Cu₄SnTe₄ (C2/m, no. 12) / DFT (r2SCAN) / formation enthalpy: -0.12 eV atom⁻¹
SrBiCdFeO₆ (Pc, no. 7) / r2SCAN+U / bulk modulus B0: 154 GPa
rock-salt barium oxide / diffusion Monte Carlo on cohesion (with LDA's fixed nodes) / diffusion Monte Carlo cohesive energy: 5.01 eV atom⁻¹; vs experiment: cohesive energy 5.12 eV per atom (atomization enthalpy at 298 K, from measured heats, thermochemical cycle)
MgMoCo (Imma, no. 74) / DFT (r2SCAN) / crystallographic density Dx: 6.43 g/cc / formation energy ΔEcp relative to the most competing phases: 337 meV/atom / atomisation energy per atom: 3.69 eV atom⁻¹ / electronic DOS g(EF): 0.67 per eV per atom
Al4Si3 (Pmma) / DFT (r2SCAN) / atomic volume: 18.0 Å^3/atom
Ba₃Zn₃N₄ (P4/mmm, no. 123) / DFT (r2SCAN) / highest magnetic moment on any atom: 0.27 μB / μ0M: 0.00 T / absolute DOS spin polarization at EF: 0.00 %
BaIn2ZrSe6 (C2/c) / DFT (r2SCAN) / atomic volume: 30.6 Å^3/atom
HfTa2O7 (Pna21) / r2SCAN+rVV10 / net magnetization: 0.00 μ_B/atom